Formula  System  Functional  Remark  Lower limit of log10 of the uptake rate on Cu(111) over that on HfO2 (150 °C)  Lower limit of log10 of the uptake rate on Cu(111) over that on HfO2 (250 °C)  Lower limit of log10 of the uptake rate on Cu(111) over that on HfO2 (350 °C)  Upper limit of log10 of the uptake rate on Cu(111) over that on HfO2 (150 °C)  Upper limit of log10 of the uptake rate on Cu(111) over that on HfO2 (250 °C)  Upper limit of log10 of the uptake rate on Cu(111) over that on HfO2 (350 °C)
bare Cu(111) versus amorphous HfO2 with 6.7 OH per nm²  initial uptake of HfCl4 after the inhibitor diethyl sulfide (100 Pa; a full layer wherever it stays), precursor at 10 Pa  transition-state theory on rev-vdW-DF2//r2SCAN+rVV10 (no better than guessing on published processes)  this method missed its lab check on sticking probabilities; first steps on ideal surfaces, not a film's selectivity; one patch of a glass that a learned potential made; the limits are for a further step that takes 1 s or no time; this approach missed its lab check on selectivity; uptake on Cu(111) is rough; uptake on HfO2 may be too high  -8.8  -10.2  -11.1  0.0  0.0  -0.1